First-principles data

compound, symmetry, system, functional, remark, apparent carrier conc. n_Hall at 295 K (from magnitude of avg. R_H) [×10²² cm⁻³], 295 K Hall mobility per nm of MFP [cm² V⁻¹ s⁻¹]
alpha-titanium aluminum carbide 312, -, r2SCAN structure, r2SCAN + Boltzmann transport with a constant mean free path, this method missed its lab check; so anisotropic that a polycrystal's value can lie far from the mean, 1.63, 1.91
Nb4CoSi, P4/mcc, r2SCAN structure, r2SCAN + Boltzmann transport with a constant mean free path, "this method missed its lab check; the bands' parts of the mean Hall coefficient nearly cancel, so unequal scattering could change even its sign", 3.67, 1.05
B2 YRh, -, r2SCAN structure, LAK + Boltzmann transport with a constant mean free path, the same calculation in r2SCAN missed its lab check; the mean Hall coefficient's sign depends on the scattering that is assumed, 21.8, 0.195
hcp strontium, P6_3/mmc, r2SCAN structure, HSE06 + Boltzmann transport with a constant mean free path, the same calculation in r2SCAN missed its lab check, 0.528, 4.24
AuAl, P21/m, "r2SCAN structure, axes b < a < c", r2SCAN + Boltzmann transport with a constant mean free path, "this method missed its lab check; the bands' parts of the mean Hall coefficient nearly cancel, so unequal scattering could change even its sign; so anisotropic that a polycrystal's value can lie far from the mean", 10.3, 0.448
Li2AgSn, Fm-3m, r2SCAN structure, r2SCAN + Boltzmann transport with a constant mean free path, this method missed its lab check; the lattice has imaginary phonons at 295 K in one or more functionals, 9.03, 0.659
B2 ScPd, -, r2SCAN structure, PBEsol + Boltzmann transport with a constant mean free path, the same calculation in r2SCAN missed its lab check, 10.3, 0.776
Ti2GeC MAX phase, P63/mmc, r2SCAN structure, LAK + Boltzmann transport with a constant mean free path, the same calculation in r2SCAN missed its lab check, 3.71, 1.35
CsCu4Se3, P4/mmm, r2SCAN structure, HSE06 + Boltzmann transport with a constant mean free path, the same calculation in r2SCAN missed its lab check; so anisotropic that a polycrystal's value can lie far from the mean, 0.657, 2.87
Zr2NiP2, P6_3/mmc, r2SCAN structure, r2SCAN + spin-orbit coupling + Boltzmann transport with a constant mean free path, the same calculation in r2SCAN missed its lab check, 0.419, 3.31
NaAuGe, Imm2, "r2SCAN structure, axes a < b < c", r2SCAN + spin-orbit coupling + Boltzmann transport with a constant mean free path, the same calculation in r2SCAN missed its lab check; so anisotropic that a polycrystal's value can lie far from the mean, 2.31, 1.41
YZn5, P6/mmm, r2SCAN structure, r2SCAN + Boltzmann transport with a constant mean free path, this method missed its lab check, 3.04, 1.47
BaBi3, Pm-3m, r2SCAN structure, LAK + Boltzmann transport with a constant mean free path, "the same calculation in r2SCAN missed its lab check; without dispersion, so weakly bound layers or chains may lie too far apart; the lattice has imaginary phonons at 295 K in one or more functionals", 4.62, 1.01
IrBi2, P2_1/c, "r2SCAN structure, axes b < a < c", HSE06 + Boltzmann transport with a constant mean free path, "the same calculation in r2SCAN missed its lab check; without dispersion, so weakly bound layers or chains may lie too far apart; its Fermi surface is small, so slight doping could change this greatly; so anisotropic that a polycrystal's value can lie far from the mean", 0.172, 1.22
NaPb3, Pm-3m, r2SCAN structure, PBEsol + Boltzmann transport with a constant mean free path, the same calculation in r2SCAN missed its lab check, 7.46, 0.821
V2AlC MAX phase, P63/mmc, r2SCAN structure, PBEsol + Boltzmann transport with a constant mean free path, the same calculation in r2SCAN missed its lab check; so anisotropic that a polycrystal's value can lie far from the mean, 35.5, 0.147
Y2Ni2Sn, Immm, "r2SCAN structure, axes a < b < c", PBEsol + Boltzmann transport with a constant mean free path, the same calculation in r2SCAN missed its lab check, 3.31, 1.24
ZrCuGeAs, P4/nmm, r2SCAN structure, HSE06 + Boltzmann transport with a constant mean free path, the same calculation in r2SCAN missed its lab check; so anisotropic that a polycrystal's value can lie far from the mean, 0.485, 3.35
CaGa, Cmcm, "r2SCAN structure, axes a < c < b", PBEsol + Boltzmann transport with a constant mean free path, the same calculation in r2SCAN missed its lab check; the lattice has imaginary phonons at 295 K in one or more functionals; so anisotropic that a polycrystal's value can lie far from the mean, 2.83, 1.26
yttrium hexaboride, Pm-3m, r2SCAN structure, PBEsol + Boltzmann transport with a constant mean free path, the same calculation in r2SCAN missed its lab check, 3.12, 1.29
Li2Ni12P7, P-6, r2SCAN structure, HSE06 + Boltzmann transport with a constant mean free path, the same calculation in r2SCAN missed its lab check; so anisotropic that a polycrystal's value can lie far from the mean, 2.64, 1.18
full-Heusler LuPd2Sn, -, r2SCAN structure, LAK + Boltzmann transport with a constant mean free path, the same calculation in r2SCAN missed its lab check, 1.79, 2.52
Li2CuSn2, I4_1/amd, r2SCAN structure, PBEsol + Boltzmann transport with a constant mean free path, the same calculation in r2SCAN missed its lab check, 1.26, 2.95
Hf5NiSn3, P6_3/mcm, r2SCAN structure, HSE06 + Boltzmann transport with a constant mean free path, the same calculation in r2SCAN missed its lab check; so anisotropic that a polycrystal's value can lie far from the mean, 7.10, 0.483